Calculated properties

* CuZn2GaTe4 (I-42m): a learned potential, quasi-harmonic to first order, on a structure that the potential relaxed and DFT didn't α_L (directional avg., 300 K, ML potential) 7.9 10⁻⁶/K, average coefficient of linear thermal expansion between 300 and 1000 K from a machine-learned interatomic potential 8.3 10⁻⁶/K, mean Grüneisen constant at room temperature using a machine-learned force field 0.88, thermal pressure coefficient at room temperature from a machine-learning potential 1.27 MPa/K, linear thermal expansion coefficient along the a axis at room temperature from a machine-learning potential 8.8 10⁻⁶/K, linear thermal expansivity parallel to b at room temperature (machine-learned force field) 8.8 10⁻⁶/K
* Zn4SeS3 (I-42m): a learned potential, quasi-harmonic to first order, on a structure that the potential relaxed and DFT didn't α_L (directional avg., 300 K, ML potential) 6.0 10⁻⁶/K, average coefficient of linear thermal expansion between 300 and 1000 K from a machine-learned interatomic potential 6.8 10⁻⁶/K, mean Grüneisen constant at room temperature using a machine-learned force field 0.75, thermal pressure coefficient at room temperature from a machine-learning potential 1.38 MPa/K, linear thermal expansion coefficient along the a axis at room temperature from a machine-learning potential 6.2 10⁻⁶/K, linear thermal expansivity parallel to b at room temperature (machine-learned force field) 6.2 10⁻⁶/K
* Fe13Ge2 (iron germanide) (C2/m): a learned potential, quasi-harmonic to first order, on a structure that the potential relaxed and DFT didn't α_L (directional avg., 300 K, ML potential) 11.2 10⁻⁶/K, average coefficient of linear thermal expansion between 300 and 1000 K from a machine-learned interatomic potential 11.9 10⁻⁶/K, mean Grüneisen constant at room temperature using a machine-learned force field 1.75, thermal pressure coefficient at room temperature from a machine-learning potential 5.59 MPa/K